Relaxed structures from a DFT study of F on Te's site in free-standing monolayer GaTe

They can include metastable forms and reference structures, such as a clean host or a free molecule. Learned potentials proposed many of the starting structures, and made any amorphous part.

A slab (FGa72Te71, net moment 1 μB), relaxed in HSE06:
144
Lattice="24.5458 0 0 -12.2729 21.2573 0 0 0 21" pbc="T T F"
Te -0.001 2.36 7.898
Te 20.417 2.338 8.042
Te 4.147 2.355 7.977
Te 2.067 5.957 7.977
Te 10.188 20.055 8.041
Te 8.18 2.379 8.142
Te 12.272 2.363 8.12
Te 16.353 2.358 8.105
Te -2.04 5.897 8.092
Te 6.149 5.912 8.139
Te 10.238 5.912 8.132
Te 14.325 5.909 8.131
Te 18.413 5.905 8.12
Te -4.089 9.431 8.145
Te 4.105 9.437 8.141
Te -0.001 9.452 8.113
Te 8.193 9.453 8.132
Te 12.285 9.454 8.141
Te 16.371 9.45 8.146
Te -2.056 12.984 8.129
Te 2.037 12.979 8.123
Te 6.137 12.989 8.119
Te 10.234 12.994 8.131
Te 14.324 12.995 8.145
Te -8.195 16.543 8.145
Te -4.102 16.527 8.129
Te -0.017 16.523 8.121
Te 4.071 16.516 8.109
Te 8.172 16.526 8.104
Te 12.275 16.536 8.119
Te -10.231 20.085 8.091
Te -6.133 20.073 8.113
Te -2.059 20.075 8.123
Te 2.02 20.067 8.109
Te 6.097 20.053 8.077
Te -6.142 12.987 8.157
Ga 24.508 0.055 9.202
Ga 22.53 3.482 9.201
Ga 2.06 3.551 9.18
Ga 4.096 0.048 9.315
Ga 18.406 3.532 9.343
Ga 0.044 7.066 9.315
Ga 6.117 17.7 9.347
Ga 10.216 17.716 9.342
Ga 4.069 21.247 9.348
Ga 8.147 21.236 9.304
Ga 8.175 0.015 9.375
Ga 12.257 0 9.371
Ga 10.231 3.547 9.382
Ga 14.316 3.541 9.371
Ga 6.085 3.551 9.384
Ga 4.072 7.037 9.384
Ga -4.075 7.059 9.377
Ga 8.194 7.093 9.388
Ga 12.28 7.089 9.387
Ga 16.371 7.083 9.385
Ga -6.128 10.62 9.403
Ga -2.039 10.623 9.382
Ga 2.055 10.615 9.375
Ga 6.142 10.63 9.381
Ga 10.234 10.633 9.387
Ga 14.326 10.633 9.397
Ga -8.185 14.183 9.403
Ga -4.09 14.172 9.393
Ga -0.007 14.162 9.376
Ga 4.083 14.158 9.37
Ga 8.179 14.17 9.37
Ga 12.274 14.179 9.384
Ga -10.242 17.741 9.377
Ga -6.138 17.723 9.382
Ga -2.057 17.714 9.376
Ga 2.03 17.706 9.364
Ga 2.949 4.064 11.394
Ga 24.371 0.106 11.654
Ga 22.502 3.342 11.653
Ga 8.168 0.011 11.828
Ga 12.255 -0.001 11.824
Ga 4.072 0.071 11.769
Ga 6.145 3.538 11.844
Ga 10.249 3.545 11.832
Ga 14.33 3.538 11.823
Ga 18.418 3.53 11.797
Ga -4.032 6.995 11.831
Ga 0.052 7.034 11.768
Ga 4.091 7.095 11.844
Ga 8.198 7.095 11.839
Ga 12.286 7.089 11.84
Ga 16.383 7.079 11.838
Ga -2.033 10.609 11.832
Ga 2.048 10.611 11.827
Ga 6.15 10.646 11.832
Ga 10.237 10.638 11.84
Ga 14.33 10.636 11.85
Ga -4.091 14.172 11.845
Ga -0.008 14.161 11.829
Ga 4.081 14.156 11.823
Ga 8.184 14.184 11.822
Ga 12.277 14.191 11.837
Ga -6.147 17.735 11.832
Ga -2.059 17.713 11.829
Ga 2.03 17.705 11.817
Ga 6.114 17.698 11.799
Ga 10.221 17.728 11.796
Ga -10.277 17.812 11.83
Ga 4.066 21.246 11.8
Ga 8.122 21.222 11.758
Ga -6.115 10.604 11.857
Ga -8.193 14.203 11.857
F -0.655 1.983 12.175
Te 20.476 2.312 13.023
Te -1.935 5.703 12.983
Te 6.107 20.059 13.047
Te 10.194 20.119 13.023
Te -10.347 20.273 12.982
Te 16.384 2.346 13.059
Te 4.094 2.365 13.102
Te 8.222 2.362 13.088
Te 12.293 2.358 13.082
Te 2.051 5.906 13.102
Te 6.148 5.911 13.076
Te 10.243 5.908 13.091
Te 14.336 5.897 13.084
Te 18.435 5.871 13.076
Te -4.053 9.379 13.08
Te 0.002 9.39 13.054
Te 16.375 9.438 13.1
Te 4.111 9.482 13.088
Te 8.192 9.46 13.09
Te 12.283 9.454 13.094
Te -6.137 12.99 13.094
Te -2.048 12.973 13.089
Te 2.035 12.977 13.078
Te 6.144 13.01 13.081
Te 10.229 13.01 13.084
Te 14.315 13.005 13.1
Te -4.107 16.54 13.089
Te -0.012 16.527 13.076
Te 4.078 16.524 13.066
Te -8.223 16.601 13.08
Te 8.178 16.558 13.058
Te 12.257 16.573 13.075
Te -6.185 20.106 13.054
Te -2.063 20.074 13.078
Te 2.031 20.069 13.066

A slab (FGa72Te71, charge -1), relaxed in r2SCAN+rVV10:
144
Lattice="24.3866 0 0 -12.1933 21.1194 0 0 0 21" pbc="T T F"
Te -0.07 2.342 7.903
Te -2.042 5.961 7.944
Te 20.284 2.346 7.951
Te 18.265 5.877 8.03
Te -4.082 9.436 8.031
Te 8.085 2.345 8.138
Te 12.173 2.352 8.115
Te 16.247 2.357 8.08
Te 10.115 5.852 8.133
Te 14.19 5.864 8.083
Te 4.037 9.338 8.147
Te 0.003 9.41 8.074
Te 8.093 9.358 8.135
Te 12.159 9.374 8.101
Te 16.234 9.393 8.059
Te -6.105 12.93 8.052
Te -2.025 12.933 8.072
Te 2.045 12.913 8.101
Te 6.086 12.879 8.131
Te 10.14 12.886 8.108
Te 14.21 12.901 8.079
Te -8.123 16.433 8.072
Te -4.056 16.445 8.082
Te 0.016 16.44 8.095
Te 4.081 16.43 8.103
Te 8.135 16.413 8.108
Te 12.19 16.411 8.084
Te -10.133 19.94 8.069
Te 6.11 19.946 8.064
Te 10.184 19.927 8.061
Te -6.09 19.96 8.098
Te -2.028 19.96 8.11
Te 2.042 19.955 8.091
Te 3.985 2.355 8.234
Te 1.974 5.804 8.155
Te 6.048 5.829 8.155
Ga 0.016 0.074 9.243
Ga 22.289 3.592 9.206
Ga 16.279 0.009 9.332
Ga 20.349 0.036 9.277
Ga 18.32 3.522 9.289
Ga 16.242 7.039 9.309
Ga -4.071 7.067 9.251
Ga -0.045 7.056 9.344
Ga -2.038 10.575 9.313
Ga 14.205 10.552 9.334
Ga 18.273 10.581 9.302
Ga -4.068 14.093 9.322
Ga 0.008 14.09 9.346
Ga 12.181 14.069 9.345
Ga 16.25 14.087 9.322
Ga -10.162 17.602 9.329
Ga -6.094 17.614 9.343
Ga 10.172 17.605 9.348
Ga 8.124 -0.001 9.386
Ga 12.204 0.002 9.362
Ga 10.128 3.502 9.389
Ga 14.221 3.521 9.351
Ga 3.994 6.975 9.41
Ga 8.073 7.01 9.401
Ga 12.162 7.026 9.361
Ga 6.061 10.527 9.396
Ga 10.129 10.54 9.372
Ga 2.017 10.565 9.366
Ga 4.066 14.088 9.37
Ga 8.118 14.069 9.373
Ga -2.023 17.609 9.351
Ga 2.048 17.612 9.354
Ga 6.112 17.617 9.35
Ga -8.126 21.09 9.416
Ga 1.867 3.435 9.472
Ga 6.059 3.498 9.467
Ga -1.725 3.706 11.613
Ga 20.417 0.07 11.703
Ga 0.796 3.481 11.692
Ga 18.447 3.53 11.717
Ga 16.248 7.033 11.735
Ga -4.09 7.093 11.677
Ga -2.042 10.585 11.739
Ga 18.272 10.584 11.727
Ga -8.128 14.074 11.747
Ga -4.065 14.091 11.748
Ga -12.016 21.055 11.675
Ga 4.094 0.045 11.842
Ga 12.225 0.003 11.788
Ga 16.315 0.02 11.758
Ga 10.141 3.491 11.817
Ga 14.275 3.521 11.776
Ga 3.939 6.897 11.835
Ga 8.056 6.997 11.828
Ga 12.164 7.021 11.787
Ga -0.045 7.097 11.783
Ga 6.047 10.511 11.823
Ga 10.128 10.538 11.798
Ga 14.21 10.548 11.76
Ga 2.022 10.569 11.791
Ga 0.013 14.091 11.773
Ga 4.075 14.099 11.795
Ga 8.126 14.08 11.801
Ga 12.183 14.065 11.771
Ga -10.133 17.564 11.754
Ga -6.08 17.614 11.77
Ga -2.013 17.607 11.777
Ga 2.062 17.619 11.781
Ga 6.138 17.642 11.776
Ga 10.209 17.634 11.775
Ga -4.058 21.115 11.815
Ga 5.977 3.435 11.892
F 0.615 1.617 12.49
Te 20.6 2.431 12.893
Te 3.895 2.35 12.996
Te 12.235 2.35 13.04
Te 16.371 2.375 12.987
Te 1.84 5.71 13.015
Te 14.228 5.871 13.024
Te 18.304 5.883 12.96
Te -2.114 5.956 12.975
Te -4.091 9.418 12.973
Te -0.03 9.438 13.035
Te 12.183 9.377 13.035
Te 16.258 9.383 12.994
Te -6.099 12.912 13.005
Te -2.037 12.925 13.009
Te 2.04 12.925 13.045
Te 10.157 12.894 13.046
Te 14.228 12.897 13.013
Te -8.107 16.401 13.014
Te -4.05 16.423 13.019
Te 0.026 16.438 13.031
Te 12.212 16.41 13.024
Te 4.103 16.46 13.037
Te 8.162 16.455 13.032
Te -10.109 19.868 13.04
Te -1.997 19.944 13.044
Te 2.088 19.969 13.031
Te 6.189 20.011 12.997
Te 10.257 20.032 12.973
Te 8.123 2.325 13.087
Te 6.031 5.825 13.097
Te 10.136 5.851 13.057
Te 3.998 9.314 13.052
Te 8.102 9.363 13.069
Te 6.087 12.894 13.053
Te -6.071 19.92 13.066

A slab (FGa72Te71, charge -1), relaxed in r2SCAN+rVV10:
144
Lattice="24.3866 0 0 -12.1933 21.1194 0 0 0 21" pbc="T T F"
Te 0.067 2.342 7.901
Te 4.097 2.347 7.95
Te 2.038 5.96 7.949
Te 6.119 5.88 8.029
Te 4.079 9.438 8.037
Te 12.207 2.349 8.112
Te 16.296 2.343 8.144
Te 8.134 2.355 8.076
Te 10.19 5.865 8.082
Te 14.264 5.852 8.13
Te -4.041 9.335 8.149
Te -0.006 9.408 8.079
Te 8.149 9.398 8.066
Te 12.219 9.377 8.106
Te 16.285 9.358 8.136
Te -6.093 12.878 8.132
Te -2.049 12.91 8.102
Te 2.022 12.932 8.079
Te 6.101 12.933 8.066
Te 10.17 12.907 8.093
Te 14.237 12.889 8.115
Te -8.143 16.412 8.113
Te -4.086 16.428 8.102
Te -0.02 16.437 8.098
Te 4.052 16.444 8.095
Te 8.117 16.436 8.089
Te 12.188 16.413 8.098
Te -10.191 19.927 8.069
Te -6.117 19.943 8.062
Te 10.125 19.94 8.084
Te -2.048 19.952 8.089
Te 2.023 19.957 8.113
Te 6.085 19.96 8.112
Te 20.397 2.354 8.239
Te -1.978 5.804 8.157
Te 18.332 5.827 8.157
Ga -0.021 0.079 9.247
Ga 2.093 3.591 9.21
Ga 4.034 0.037 9.277
Ga 8.101 0.006 9.329
Ga 6.063 3.523 9.285
Ga 10.159 3.519 9.346
Ga 8.141 7.041 9.31
Ga 0.041 7.055 9.348
Ga 4.068 7.067 9.252
Ga 2.034 10.574 9.318
Ga 6.11 10.582 9.312
Ga 10.176 10.556 9.344
Ga 4.063 14.092 9.335
Ga 8.131 14.09 9.339
Ga 10.155 17.603 9.346
Ga 12.176 0 9.361
Ga 14.25 3.501 9.387
Ga -4.001 6.972 9.412
Ga 12.219 7.026 9.36
Ga 16.305 7.009 9.399
Ga -6.067 10.525 9.396
Ga 14.25 10.541 9.376
Ga -2.022 10.563 9.369
Ga -4.071 14.085 9.37
Ga -0.014 14.087 9.35
Ga 12.2 14.072 9.36
Ga 16.262 14.068 9.378
Ga -6.118 17.615 9.351
Ga -2.054 17.609 9.354
Ga 2.016 17.607 9.358
Ga 6.088 17.615 9.359
Ga 14.209 17.606 9.357
Ga 4.06 21.116 9.394
Ga 8.119 21.094 9.429
Ga -1.867 3.435 9.47
Ga 18.322 3.497 9.472
Ga 1.719 3.7 11.618
Ga 3.969 0.07 11.703
Ga -0.801 3.475 11.696
Ga 5.935 3.53 11.713
Ga 8.134 7.034 11.735
Ga 4.087 7.092 11.678
Ga 2.038 10.583 11.745
Ga 6.109 10.583 11.737
Ga 12.01 21.055 11.68
Ga 8.066 0.018 11.754
Ga 12.155 0.001 11.787
Ga 10.105 3.519 11.772
Ga 14.235 3.49 11.814
Ga -3.946 6.892 11.837
Ga 12.216 7.021 11.786
Ga 16.321 6.996 11.826
Ga 0.041 7.094 11.787
Ga -6.054 10.508 11.823
Ga 14.251 10.538 11.802
Ga -2.028 10.565 11.794
Ga 10.172 10.55 11.77
Ga -4.08 14.095 11.795
Ga -0.02 14.087 11.777
Ga 4.059 14.09 11.76
Ga 8.122 14.077 11.765
Ga 12.198 14.067 11.786
Ga 16.254 14.079 11.805
Ga -6.143 17.64 11.777
Ga -2.069 17.616 11.781
Ga 2.004 17.605 11.784
Ga 6.072 17.615 11.787
Ga 10.126 17.565 11.771
Ga 14.173 17.634 11.784
Ga 4.049 21.114 11.823
Ga 20.284 0.049 11.856
Ga 18.4 3.435 11.898
F -0.637 1.618 12.495
Te 3.788 2.429 12.893
Te 12.142 2.349 13.037
Te 8.009 2.373 12.982
Te 20.48 2.355 13.013
Te -1.845 5.704 13.016
Te 6.079 5.881 12.959
Te 10.153 5.869 13.02
Te 2.111 5.952 12.976
Te 0.025 9.435 13.038
Te 4.085 9.415 12.979
Te 8.124 9.381 13.001
Te 12.198 9.374 13.039
Te -2.047 12.921 13.048
Te 2.029 12.922 13.015
Te 6.092 12.911 13.017
Te 10.154 12.897 13.028
Te -0.035 16.434 13.035
Te 4.04 16.422 13.03
Te 8.1 16.404 13.033
Te 12.171 16.413 13.039
Te -8.166 16.454 13.036
Te -4.109 16.456 13.037
Te 1.986 19.942 13.05
Te 10.105 19.873 13.049
Te -10.259 20.035 12.976
Te -6.192 20.009 12.996
Te -2.095 19.966 13.029
Te 16.252 2.327 13.089
Te 14.242 5.85 13.054
Te 18.345 5.826 13.099
Te -4.004 9.309 13.052
Te 16.278 9.36 13.068
Te -6.092 12.89 13.053
Te 14.226 12.891 13.055
Te 6.061 19.923 13.079

A slab (FGa72Te71, charge -2, net moment 1 μB), relaxed in r2SCAN+rVV10:
144
Lattice="24.3866 0 0 -12.1933 21.1194 0 0 0 21" pbc="T T F"
Te 0.031 2.284 7.89
Te -10.132 19.908 7.939
Te 10.077 19.897 7.919
Te 6.075 12.897 8.039
Te 8.084 16.388 8.018
Te 12.203 16.399 8.02
Te -6.103 19.971 8.046
Te 4.07 2.381 8.061
Te 8.125 2.363 8.098
Te 12.23 2.354 8.127
Te 16.305 2.352 8.14
Te 2.017 5.904 8.068
Te 6.111 5.873 8.096
Te 10.186 5.869 8.097
Te 14.27 5.851 8.147
Te -4.046 9.353 8.14
Te -0.011 9.389 8.103
Te 4.046 9.392 8.069
Te 8.149 9.375 8.078
Te 12.213 9.365 8.095
Te 16.302 9.355 8.131
Te -6.087 12.886 8.122
Te -2.047 12.916 8.1
Te 2.012 12.907 8.094
Te 10.169 12.88 8.066
Te 14.246 12.885 8.066
Te -8.139 16.411 8.067
Te -4.068 16.435 8.087
Te -0.029 16.439 8.087
Te 4.044 16.42 8.067
Te 6.075 19.938 8.079
Te -2.041 19.961 8.112
Te 2.019 19.967 8.086
Te 20.412 2.331 8.15
Te -1.998 5.794 8.244
Te 18.347 5.855 8.15
Ga 1.95 3.499 9.238
Ga 10.138 17.584 9.235
Ga 12.162 21.016 9.188
Ga 4.024 0.006 9.268
Ga 8.1 0.012 9.348
Ga 6.084 3.525 9.349
Ga 4.056 7.045 9.331
Ga 8.15 7.038 9.348
Ga 10.179 10.543 9.336
Ga 2.02 10.556 9.348
Ga 6.094 10.556 9.32
Ga 4.061 14.075 9.324
Ga 8.113 14.058 9.298
Ga 12.209 14.068 9.304
Ga 16.255 14.079 9.346
Ga -10.176 17.622 9.278
Ga -6.117 17.623 9.322
Ga 2.018 17.61 9.341
Ga 6.087 17.585 9.309
Ga 8.144 21.076 9.335
Ga 12.194 0.004 9.37
Ga 10.172 3.521 9.371
Ga 14.272 3.503 9.398
Ga 18.379 3.496 9.407
Ga 12.219 7.027 9.373
Ga 16.317 7.012 9.404
Ga 0.022 7.063 9.423
Ga -6.064 10.54 9.392
Ga 14.253 10.545 9.357
Ga -2.03 10.569 9.388
Ga -4.067 14.095 9.362
Ga -0.018 14.094 9.353
Ga -2.05 17.609 9.355
Ga 4.062 21.11 9.364
Ga -1.87 3.412 9.472
Ga -4.029 7.022 9.472
Ga 24.076 0.163 11.598
Ga 3.959 0.048 11.697
Ga -1.365 2.457 11.693
Ga 1.988 3.716 11.679
Ga 8.11 14.057 11.728
Ga 12.212 14.077 11.732
Ga 6.083 17.579 11.736
Ga 10.129 17.552 11.669
Ga 14.139 17.729 11.707
Ga 8.064 0.023 11.779
Ga 12.18 0.007 11.798
Ga 6.039 3.542 11.777
Ga 10.156 3.52 11.81
Ga 14.292 3.498 11.826
Ga 18.476 3.484 11.842
Ga 8.152 7.042 11.776
Ga 12.221 7.026 11.803
Ga 16.337 7.003 11.833
Ga 4.077 7.092 11.759
Ga 10.18 10.549 11.762
Ga 14.255 10.549 11.793
Ga -6.064 10.561 11.819
Ga -2.032 10.582 11.825
Ga 2.014 10.571 11.776
Ga 6.101 10.571 11.755
Ga -4.078 14.114 11.791
Ga -0.021 14.105 11.783
Ga 4.062 14.08 11.752
Ga 16.227 14.127 11.776
Ga -6.145 17.649 11.758
Ga -2.063 17.619 11.781
Ga 2.015 17.615 11.779
Ga 4.057 21.113 11.794
Ga 8.113 21.058 11.776
Ga -3.936 6.988 11.901
Ga -0.056 7.052 11.851
F 0.313 3.248 12.503
Te -10.372 20.141 12.879
Te 20.573 2.261 13.012
Te 3.936 2.389 12.969
Te 8.069 2.364 13.047
Te -1.955 5.736 13.011
Te 6.099 5.892 13.019
Te 4.068 9.424 13.027
Te 8.144 9.395 13.02
Te 12.199 9.386 13.044
Te -6.12 12.945 13.035
Te 2.03 12.927 13.015
Te 6.09 12.913 13.022
Te 10.166 12.91 12.984
Te 14.22 12.917 13.037
Te 4.061 16.418 13.012
Te 8.111 16.393 12.975
Te 12.18 16.433 12.955
Te -8.22 16.515 12.988
Te -4.106 16.471 13.034
Te -0.033 16.452 13.042
Te 10.127 19.835 12.976
Te 6.075 19.899 13.022
Te -6.205 20.007 13.007
Te -2.079 19.967 13.029
Te 12.218 2.347 13.061
Te 16.345 2.33 13.062
Te 18.358 5.838 13.11
Te 10.17 5.879 13.064
Te 14.262 5.855 13.063
Te 2.07 5.963 13.051
Te -4.051 9.401 13.094
Te 0.015 9.431 13.075
Te 16.291 9.374 13.063
Te -2.05 12.956 13.061
Te 2.013 19.957 13.061

A slab (FGa72Te71, charge +1), relaxed in HSE06:
144
Lattice="24.5458 0 0 -12.2729 21.2573 0 0 0 21" pbc="T T F"
Te -0.001 2.362 7.905
Te 4.131 2.335 8.032
Te 20.4 2.359 8.024
Te -2.07 5.954 8.024
Te -10.185 20.055 8.032
Te 8.194 2.354 8.094
Te 12.27 2.359 8.103
Te 16.343 2.36 8.085
Te 2.051 5.894 8.066
Te 6.137 5.902 8.106
Te 10.217 5.906 8.113
Te 14.295 5.912 8.101
Te 18.375 5.924 8.075
Te 4.096 9.429 8.131
Te 8.177 9.449 8.131
Te -4.1 9.466 8.085
Te 0.009 9.455 8.078
Te 12.259 9.456 8.12
Te 16.346 9.464 8.101
Te -6.135 12.995 8.102
Te -2.031 12.985 8.103
Te 2.063 12.982 8.116
Te 6.148 12.984 8.143
Te 10.225 12.994 8.131
Te 14.312 12.999 8.113
Te -8.169 16.527 8.094
Te -4.067 16.518 8.095
Te 0.021 16.521 8.108
Te 4.108 16.523 8.116
Te 8.2 16.539 8.132
Te 12.275 16.534 8.107
Te -6.095 20.052 8.066
Te -2.02 20.063 8.094
Te 2.058 20.067 8.103
Te 6.134 20.065 8.078
Te 10.239 20.077 8.066
Ga -2.032 3.535 9.105
Ga 0.04 0.03 9.199
Ga 2.04 3.493 9.199
Ga 20.451 -0.001 9.297
Ga 6.148 3.533 9.334
Ga 18.375 3.562 9.313
Ga -0.001 7.09 9.296
Ga 16.331 7.105 9.347
Ga 20.421 7.105 9.313
Ga -2.04 10.624 9.344
Ga -10.214 17.71 9.335
Ga -6.112 17.699 9.34
Ga -8.14 21.233 9.298
Ga -4.065 21.244 9.34
Ga 4.098 21.255 9.345
Ga 10.229 3.542 9.359
Ga 14.305 3.55 9.353
Ga 4.087 7.061 9.364
Ga 8.178 7.085 9.374
Ga 12.256 7.093 9.368
Ga 2.049 10.623 9.365
Ga 6.136 10.62 9.393
Ga 10.22 10.633 9.385
Ga 14.304 10.64 9.368
Ga 18.396 10.637 9.352
Ga -8.181 14.171 9.36
Ga -4.079 14.162 9.355
Ga 0.015 14.162 9.364
Ga 4.099 14.167 9.383
Ga 8.189 14.176 9.394
Ga 12.272 14.175 9.375
Ga -2.026 17.703 9.354
Ga 2.061 17.706 9.364
Ga 6.144 17.714 9.366
Ga 10.247 17.73 9.365
Ga 0.014 21.252 9.355
Ga 22.137 3.753 11.53
Ga 0.183 0.09 11.65
Ga 2.06 3.34 11.65
Ga 20.478 0.014 11.744
Ga -0.001 7.059 11.744
Ga 16.385 0 11.798
Ga 6.138 3.53 11.789
Ga 10.223 3.541 11.812
Ga 14.303 3.552 11.806
Ga 18.345 3.584 11.77
Ga 4.047 6.997 11.82
Ga 8.168 7.08 11.828
Ga 12.252 7.092 11.821
Ga 16.322 7.11 11.8
Ga 20.387 7.121 11.77
Ga -2.035 10.611 11.798
Ga 2.045 10.606 11.818
Ga 6.124 10.603 11.847
Ga 10.218 10.634 11.839
Ga 14.302 10.643 11.821
Ga 18.394 10.637 11.806
Ga -8.182 14.176 11.813
Ga -4.076 14.156 11.808
Ga 0.016 14.157 11.817
Ga 4.1 14.166 11.835
Ga 8.198 14.194 11.848
Ga 12.271 14.187 11.828
Ga -10.216 17.72 11.789
Ga -6.108 17.694 11.792
Ga -2.024 17.702 11.807
Ga 2.066 17.708 11.817
Ga 6.156 17.726 11.818
Ga 10.283 17.797 11.82
Ga -8.112 21.217 11.751
Ga -4.059 21.242 11.792
Ga 0.02 21.252 11.808
F 0.603 2.015 12.134
Te 4.072 2.308 13.02
Te 20.465 2.392 12.997
Te 1.939 5.699 12.981
Te -2.066 5.881 12.997
Te 18.381 5.921 13.046
Te -0.002 9.389 13.048
Te -10.19 20.12 13.02
Te -6.102 20.056 13.044
Te 6.186 20.108 13.048
Te 10.352 20.271 12.981
Te 8.172 2.344 13.052
Te 12.273 2.357 13.064
Te 16.364 2.366 13.055
Te 6.115 5.869 13.07
Te 10.214 5.896 13.076
Te 14.304 5.908 13.067
Te -4.094 9.445 13.054
Te 4.057 9.376 13.072
Te 8.176 9.435 13.094
Te 12.267 9.451 13.082
Te 16.354 9.459 13.067
Te -6.132 12.993 13.064
Te -2.033 12.965 13.061
Te 2.052 12.966 13.078
Te 6.143 12.987 13.09
Te 10.236 13.002 13.095
Te 14.319 13.007 13.077
Te -4.071 16.518 13.059
Te 0.019 16.522 13.068
Te 4.115 16.54 13.079
Te -8.171 16.551 13.052
Te 8.228 16.598 13.072
Te 12.294 16.57 13.07
Te -2.023 20.067 13.059
Te 2.074 20.078 13.061

A slab (FGa72Te71, net moment 1 μB), relaxed in HSE06:
144
Lattice="24.5458 0 0 -12.2729 21.2573 0 0 0 21" pbc="T T F"
Te -0.067 2.389 7.927
Te 4.095 2.339 8.034
Te 20.391 2.354 8
Te -2.081 5.946 8
Te -10.216 20.067 8.035
Te 8.168 2.354 8.079
Te 12.249 2.358 8.083
Te 16.328 2.362 8.074
Te 2.018 5.89 8.077
Te 6.11 5.902 8.1
Te 10.197 5.906 8.098
Te 14.282 5.909 8.082
Te 18.372 5.914 8.059
Te -0.011 9.442 8.084
Te 4.071 9.425 8.126
Te 8.155 9.448 8.118
Te -4.12 9.46 8.074
Te 12.24 9.455 8.103
Te 16.331 9.459 8.082
Te -6.156 12.995 8.083
Te -2.051 12.981 8.09
Te 2.042 12.98 8.105
Te 6.126 12.985 8.132
Te 10.203 12.996 8.118
Te 14.292 12.999 8.097
Te -8.193 16.531 8.079
Te -4.089 16.518 8.081
Te 0.001 16.521 8.095
Te 4.088 16.524 8.105
Te 8.181 16.544 8.126
Te 12.251 16.54 8.099
Te -6.121 20.055 8.058
Te -2.041 20.064 8.081
Te 2.041 20.068 8.09
Te 6.125 20.071 8.083
Te 10.217 20.09 8.079
Ga 0.011 0.071 9.207
Ga 1.98 3.482 9.207
Ga 16.356 0.004 9.335
Ga 20.434 0.032 9.316
Ga 6.116 3.529 9.323
Ga 10.208 3.538 9.339
Ga 14.291 3.545 9.333
Ga 18.386 3.547 9.304
Ga 22.43 3.572 9.26
Ga -0.048 7.069 9.316
Ga 12.244 7.088 9.346
Ga 16.333 7.091 9.325
Ga 20.429 7.086 9.304
Ga -2.063 10.615 9.335
Ga 14.292 10.634 9.346
Ga 18.383 10.633 9.333
Ga -4.1 14.158 9.337
Ga -0.008 14.159 9.35
Ga 16.348 14.173 9.339
Ga -6.135 17.7 9.324
Ga -2.047 17.703 9.337
Ga 2.042 17.709 9.35
Ga 14.309 17.721 9.323
Ga -8.169 21.239 9.295
Ga -4.088 21.245 9.324
Ga -0.003 21.253 9.337
Ga 4.052 7.053 9.362
Ga 8.154 7.081 9.358
Ga 2.021 10.618 9.358
Ga 6.11 10.617 9.379
Ga 10.201 10.632 9.366
Ga 4.075 14.169 9.369
Ga 8.168 14.182 9.379
Ga 12.253 14.18 9.358
Ga 6.123 17.723 9.358
Ga 10.226 17.746 9.362
Ga 0.161 0.091 11.66
Ga 2.034 3.34 11.66
Ga -1.986 3.5 11.745
Ga -8.137 21.219 11.75
Ga 16.37 0.01 11.788
Ga 20.461 0.066 11.77
Ga 6.121 3.525 11.777
Ga 10.209 3.536 11.792
Ga 14.296 3.544 11.786
Ga 18.399 3.552 11.759
Ga -0.063 7.029 11.77
Ga 4.012 6.99 11.817
Ga 8.147 7.077 11.811
Ga 12.244 7.087 11.799
Ga 16.333 7.091 11.777
Ga 20.43 7.073 11.758
Ga -2.061 10.6 11.788
Ga 2.015 10.602 11.809
Ga 6.1 10.602 11.833
Ga 10.2 10.633 11.819
Ga 14.293 10.635 11.799
Ga 18.386 10.63 11.785
Ga -4.097 14.152 11.79
Ga -0.007 14.155 11.803
Ga 4.076 14.169 11.821
Ga 8.176 14.199 11.833
Ga 12.253 14.188 11.81
Ga 16.35 14.173 11.791
Ga -10.231 17.718 11.777
Ga -6.128 17.693 11.776
Ga -2.044 17.702 11.79
Ga 2.046 17.711 11.803
Ga 6.134 17.737 11.809
Ga 10.261 17.812 11.816
Ga -4.079 21.242 11.776
Ga 0.004 21.254 11.79
F 0.736 1.928 12.233
Te 4.075 2.311 13.012
Te 8.161 2.344 13.034
Te 12.254 2.358 13.043
Te 16.35 2.375 13.025
Te 20.447 2.407 13.016
Te 1.925 5.704 12.988
Te -2.099 5.875 13.018
Te 14.294 5.906 13.039
Te 18.381 5.909 13.013
Te -4.12 9.436 13.025
Te -0.024 9.393 13.036
Te 16.34 9.45 13.039
Te -6.153 12.991 13.043
Te -2.055 12.965 13.043
Te -8.187 16.543 13.033
Te -4.091 16.516 13.038
Te -0.003 16.523 13.048
Te -10.202 20.097 13.013
Te -6.116 20.052 13.028
Te -2.041 20.066 13.038
Te 2.053 20.079 13.043
Te 6.162 20.107 13.037
Te 10.331 20.263 12.986
Te 6.099 5.869 13.053
Te 10.2 5.895 13.051
Te 4.038 9.379 13.058
Te 8.158 9.435 13.073
Te 12.251 9.448 13.056
Te 2.031 12.97 13.063
Te 6.122 12.988 13.071
Te 10.216 13 13.073
Te 14.303 13.002 13.051
Te 4.092 16.539 13.063
Te 8.205 16.596 13.058
Te 12.275 16.565 13.053
